First-principles data

Q: What does r2SCAN give for the (11$\bar{2}$0) surface of Y$_2$PTe (#166) (8.1 Å film)?
A: The E$_{vac}$ − E$_F$ is 3.2 eV.

Q: What does PBEsol+D3 give for ordered In$_{0.4}$Ga$_{0.6}$Sb (#22)?
A: The calculated gap between the highest occupied and lowest unoccupied levels is 0.000 eV.

Task: estimate the optB88-vdW result for Co$_3$Si (#194).
Answer: density of states N(E) averaged over approximately E$_F$ ± 0.4 eV 1.289 states/eV per atom

Task: estimate the PET-OMAD-S (machine-learned potential) result for the (100) surface of TiV$_2$WN$_2$ (#44) (5.9 Å film).
Answer: specific surface energy 2.2 J m⁻²

Task: estimate the optB88-vdW result for the neutral point defect Cu$_{i}$ in Sc$_3$GaAl$_4$N$_8$ (#8) (32-atom cell, from the pure elements) (remark: doubtful: it includes the strain energy of another functional's geometry).
Answer: formation energy 5.3 eV

Task: estimate the PET-MAD-S 1.6 (machine-learned potential) result for the (010) surface of TlF3 (Pnma) (10.6 Å film).
Answer: specific surface energy 0.3 J m⁻²

Task: estimate the LDA result for Si$_4$C$_3$Ge (#6).
Answer: density of states N(E) averaged over approximately E$_F$ ± 0.4 eV 0.096 states/eV per atom

Q: What does r²SCAN+SOC give for the point defect Si$_{N}$ in In$_5$N$_2$As$_3$ (#8) (1 in 6)?
A: The density of states N(E) averaged over approximately E$_F$ ± 0.4 eV is 0.188 states/eV per atom.

Task: estimate the r²SCAN+D3(BJ) result for a sheet of PbCdBr2I2 (C2/m) (1 layer).
Answer: VBM depth below vacuum 6.7 eV

Q: What does HSE06 give for a thin film exposing the (110) face of Ti$_2$MoMn$_3$ (about 8 Å thick, with Re for the outermost Mn)?
A: The E$_{vac}$ − E$_F$ is 5.0 eV.

Q: What does BEEF-vdW give for the (001) surface of Hf$_2$N (dihafnium nitride) (#58) (9.6 Å film)?
A: The calculated band gap is 0.0 eV.

Q: What does HSE06 give for Ga substituting for Ti in CaTiSb2 (R-3m) (1 in 7)?
A: The density of states N(E) averaged over approximately E$_F$ ± 0.4 eV is 0.281 states/eV per atom.

Task: estimate the LAK result for the (11$\bar{2}$0) surface of CsAcSSe (#160) (8.9 Å film).
Answer: electron affinity 1.7 eV

Q: What does PET-OMAD-S (machine-learned potential) give for the (100) surface of CdHg$_2$Zn$_2$Te$_5$ (#119) (8.9 Å film)?
A: The specific surface energy is 0.2 J m⁻².

Task: estimate the PBEsol result for ordered Zr$_{0.5}$Ti$_{0.5}$O$_2$ (#119).
Answer: cell volume per atom 13 Å³/atom

Task: estimate the LDA result for the (110) surface of Sc4ZrRu5 (P4/mmm) (9.0 Å film) (remark: doubtful: it includes the strain energy of another functional's geometry).
Answer: specific surface energy 2.3 J m⁻²

Q: What does PBEsol give for the point defect Li$_{Ta}$ in fergusonite lutetium tantalate (#15) (1 in 4)?
A: The total spin magnetic moment of the cell is 4 μ_B and the largest atomic spin magnetic moment is 0.875 μ_B.

Task: estimate the r2SCAN result for Pt$_7$Ag (#225).
Answer: unit-cell parameter a 7.902 Å

Task: estimate the vdW-DF3-opt2 result for MgZn$_2$Se$_2$Te (#8).
Answer: cell volume per atom 26 Å³/atom

Task: estimate the vdW-DF3-opt2 result for a thin film exposing the (001) face of CaNiIn$_2$ (about 8 Å thick, with Sn for the outermost In).
Answer: density of states N(E) averaged over approximately E$_F$ ± 0.2 eV 0.711 states/eV per atom

Q: What does bond-order (force field) give for ordered Cd$_{0.75}$Zn$_{0.25}$Te (#26)?
A: The cell volume per atom is 32 Å³/atom.

Q: What does optB88-vdW give for the (110) surface of Y$_8$C$_4$Bi (#12) (6.9 Å film)?
A: The E$_{vac}$ − E$_F$ is 2.2 eV.

Task: estimate the HSE06 result for the (001) surface of tetragonal gadolinium niobate (11.0 Å film).
Answer: magnetic moment 1.2 μB per atom

Q: What does PBEsol give for PdAuAgCu (P4mm) (remark: without LO-TO splitting)?
A: The highest optical phonon frequency at Γ is 222 cm⁻¹.